Simulation summary

hybrid DFT (HSE06) gives an O atom (bonded to 2 Si at 1.61 to 1.64 Å with an angle of 134°; 0.8 Å into the amorphous HfSiO4 from the interface) in a stack of HfSiO4 layer on the (001) surface of silicon (remark: one small model of the interface) an IAO atomic charge of oxygen in the electronic ground state of -0.89 e. hybrid DFT (HSE06) gives an O atom (bonded to 2 Si at 1.62 to 1.69 Å with an angle of 120°; 3.3 Å from the defect's centre; 0.5 Å into the Si from the interface) at a Si dangling bond (backed by three Si, a model of the Pb1 centre) (charge +1; 1.4 Å into the Si from the interface) in a stack of SiO2 on Si(001) under 1.5% biaxial tension (remark: one small model of the interface) an IAO atomic charge of oxygen in the electronic ground state of -0.88 e. hybrid DFT (HSE06) predicts that an O atom (bonded to 1 N at 1.25 Å, 1 Al at 2.00 Å and 1 In at 2.36 Å; bonded to the added N; 1.7 Å into the amorphous Al2O3 from the interface) at an O vacancy with added N (charge +3; spin moment 2 μB; 2.2 Å into the amorphous Al2O3 from the interface) in a stack of amorphous Al2O3/amorphous InGaZnO4 heterostructure (remark: one small model of the interface; includes a wider rearrangement of the stack; atoms move off their sites) has an IAO atomic charge of oxygen in the electronic ground state of -0.26 e. hybrid DFT (HSE06) predicts that an O atom (bonded to 1 Si at 1.59 Å and 1 Hf at 1.99 Å with an angle of 130°; bonded to the added Hf; 1.9 Å into the amorphous SiO2 from the interface) at interstitial Hf (charge +4; 1.4 Å into the amorphous SiO2 from the interface) in a stack of monoclinic HfO2(001) slab supported on non-crystalline SiO2 (remark: one small model of the interface; includes a wider rearrangement of the stack; atoms move off their sites) has an IAO atomic charge of oxygen in the electronic ground state of -0.85 e.